compound  system  method  remark  result
bare W(110) slab  reaction HfCp(NMe2)3 → Hf(C5H5)(NMe2)2* + NMe2* (HfCp(NMe2)3 = (cyclopentadienyl)tris(dimethylamido)hafnium) at a full inhibitor layer of 2,2,6,6-tetramethyl-3,5-heptanedione (enol) (bound by Hthd → C11H19O2* + ½ H2; 1.3 per nm²), slab cell with a surface area of 1.48 nm²  optB88-vdW//r2SCAN+rVV10  not checked against measurements; from a constrained structure, not a true saddle; the inhibitors move aside, over an unknown barrier  transition-state energy (relative to the separated reactants) 2.54 eV; activation barrier (from the adsorbed state) 3.47 eV; shift of the transition-state energy by the inhibitor (inhibited less uninhibited surface, each at its best site) 4.77 eV
amorphous SiO2 with 4.1 OH per nm²  reaction O-H* + HfCp(NMe2)3 → O-Hf(C5H5)(NMe2)2* + HNMe2 (HfCp(NMe2)3 = (cyclopentadienyl)tris(dimethylamido)hafnium) at a full inhibitor layer of 1,2,4-triazole (bound by triazole + OH* → C2H2N3* + H2O; 3.4 per nm²), 1.45 nm² cell  rev-vdW-DF2//r2SCAN+rVV10  not checked against measurements; from a constrained structure, not a true saddle; one patch of a glass that a learned potential made; the slab has a lower form  transition-state energy (relative to the separated reactants) 0.87 eV; activation barrier (from the adsorbed state) 1.66 eV; shift of the transition-state energy by the inhibitor (inhibited less uninhibited surface, each at its best site) 2.34 eV
amorphous HfO2 with 6.7 OH per nm²  reaction Hf(NMe2)4 → HfC8H24N4(H)* (in which the surface's O-H bond parts, with what it took from the surface in brackets; Hf(NMe2)4 = tetrakis(dimethylamido)hafnium) at a full inhibitor layer of aniline (bound by aniline + OH* → C6H6N* + H2O; 4.2 per nm²), 1.19 nm² cell  HSE06-D3(BJ)//r2SCAN+rVV10  not checked against measurements; one patch of a glass that a learned potential made  transition-state energy (relative to the separated reactants) 0.78 eV; activation barrier (from the adsorbed state) 1.57 eV; shift of the transition-state energy by the inhibitor (inhibited less uninhibited surface, each at its best site) 3.25 eV
bare Cu(111) slab  reaction MoO2Cl2 → MoO2Cl* + Cl* at a full inhibitor layer of ethanol (bound by EtOH → C2H5O* + ½ H2; 4.7 per nm²), less one molecule per cell,, slab cell with a surface area of 1.48 nm²  r2SCAN+rVV10  not checked against measurements; the inhibitors move aside, over an unknown barrier  transition-state energy (relative to the separated reactants) -1.66 eV; activation barrier (from the adsorbed state) 0.22 eV; shift of the transition-state energy by the inhibitor (inhibited less uninhibited surface, each at its best site) -0.29 eV; reaction energy (from the separated reactants to the adsorbed products) -1.96 eV
bare Ru(0001)  reaction Hf(MeCp)2Me(OMe) → C14H19HfO* + H* (by C-H scission; Hf(MeCp)2Me(OMe) = methoxo(methyl)bis(methylcyclopentadienyl)hafnium) at a full inhibitor layer of bis(dimethylamino)dimethylsilane (bound by SiMe2(NMe2)2 → SiC6H17N2* + ½ H2; 1.9 per nm²), 1.57 nm² cell  optB88-vdW//r2SCAN+rVV10  not checked against measurements; the inhibitors move aside, over an unknown barrier  transition-state energy (relative to the separated reactants) 0.73 eV; activation barrier (from the adsorbed state) 1.74 eV; shift of the transition-state energy by the inhibitor (inhibited less uninhibited surface, each at its best site) 2.31 eV; reaction energy (from the separated reactants to the adsorbed products) 0.09 eV
NH2/NH-terminated amorphous Si3N4 (4.3 NH2/nm², 4.3 NH/nm²)  reaction [C5HF6O2]* + HfCl4 → Cl* + [C5HF6O2]HfCl3 at a full inhibitor layer of hexafluoroacetylacetone (enol) (bound by Hhfac + NH2* → C5HO2F6* + NH3; 1.7 per nm²), less one molecule per cell,, slab cell with a surface area of 1.16 nm²  rev-vdW-DF2//r2SCAN+rVV10  not checked against measurements; from a constrained structure, not a true saddle; its edge-sharing tetrahedra may be unusually reactive; one patch of a glass that a learned potential made; other bonds change too; the slab has a lower form  transition-state energy (relative to the separated reactants) 0.36 eV; activation barrier (from the adsorbed state) 1.91 eV
clean (100)-oriented TiN surface  reaction Mo(NMe2)4 → C8H23MoN4* + H* (by C-H scission, on the surface's metal atoms; Mo(NMe2)4 = tetrakis(dimethylamido)molybdenum) at a full inhibitor layer of acetic acid (bound by AcOH → C2H3O2* + ½ H2; 5.6 per nm²), slab cell with a surface area of 1.78 nm²  r2SCAN+rVV10  not checked against measurements; from a constrained structure, not a true saddle  transition-state energy (relative to the separated reactants) 2.83 eV; shift of the transition-state energy by the inhibitor (inhibited less uninhibited surface, each at its best site) 5.80 eV
amorphous Al2O3 with 7.2 OH per nm²  reaction O-[C3H9Si]* + Mo(NtBu)2(NMe2)2 → O-Mo(NtBu)2(NMe2)* + [C3H9Si]NMe2 (Mo(NtBu)2(NMe2)2 = bis(tert-butylimido)bis(dimethylamido)molybdenum) at a full inhibitor layer of (dimethylamino)trimethylsilane (bound by SiMe3(NMe2) + H* → SiC3H9* + C2H7N; 2.7 per nm²), less one molecule per cell,, 1.11 nm² cell  optB88-vdW//r2SCAN+rVV10  not checked against measurements; one patch of a glass that a learned potential made; the slab has a lower form  transition-state energy (relative to the separated reactants) 0.25 eV; reaction energy (from the separated reactants to the adsorbed products) -0.24 eV; reaction energy (from the separated reactants to the separated products) -0.19 eV